Simulation summary

Within TM, ZnCd5Se2Te4 (space group #156) (remark: doubtful: the cell isn't fully relaxed) is found to have a calculated band-gap energy of 0.57 eV.
ZrRhPtPd (space group #47) was studied in HSE06 hybrid DFT, where its calculated band-gap energy equals 0.00 eV.
Within sX-LDA, Mg2CdZnO4 (space group R3m) is found to have a calculated band-gap energy of 3.11 eV.
Within HSEsol, Ta2NbWRu2 (space group #65) is found to have a calculated band-gap energy of 0.00 eV.
ScNiAs (space group F-43m) (-1.5% biaxial strain in the (001) plane) was studied in HSE06 hybrid DFT, where its calculated band-gap energy equals 0.67 eV.
Within rev-vdW-DF2, Li3InMn4Sn4 (space group I4mm) is found to have a calculated band-gap energy of 0.00 eV.
Within HSE06 hybrid DFT, SrBi2S6 (space group #162) (uniaxially strained by +1% along [1-100]) is found to have a calculated band-gap energy of 0.76 eV.
Experimentally, unstrained Al4C3 (R-3m) has a band gap of 2.0 eV (approximate value). Within optB86b-vdW, rhombohedral aluminium carbide (under biaxial strain of -3% in the (10-10) plane) is found to have a calculated band-gap energy of 0.99 eV.
Within r2SCAN meta-GGA, fluorite-type cobalt disilicide (space group #225) (sheared by +4.5% between the [110] and [001] axes) is found to have a calculated band-gap energy of 0.00 eV.
HfNi2P2 (space group #164) (at the lattice parameters of TaNi2P2) was studied in WC, where its calculated band-gap energy equals 0.00 eV.
chalcopyrite zinc tin nitride was studied in B1WC, where its calculated band-gap energy equals 1.19 eV.
Within HSE06 hybrid DFT, double perovskite Cs2NaScBr6 (space group #225) is found to have a calculated band-gap energy of 4.59 eV.
In the lab, AgAlSe2 (chalcopyrite, I-42d) shows a band gap of 2.55 eV. silver aluminium selenide (space group #166) was studied in mTASK, where its calculated band-gap energy equals 2.40 eV.
Within HSE06 hybrid DFT, ordered Mg0.5Cd0.5S0.5Te0.5 (space group #156) is found to have a calculated band-gap energy of 1.56 eV.
AlSBr (space group C2/m) was studied in HSE06+D3, where its calculated band-gap energy equals 4.40 eV.
In the lab, ZrSiO4 (amorphous) shows a band gap of 6.0 eV. Within HSE06 hybrid DFT, zirconium orthosilicate (space group #119) is found to have a calculated band-gap energy of 4.92 eV.